First-principles data

crystal & symmetry & method & mean distance from Y to its 5 nearest neighbours [Å] \\
\hline
ordered In0.5GaSc0.5YN3 & Amm2, orthorhombic & r²SCAN & 2.269 \\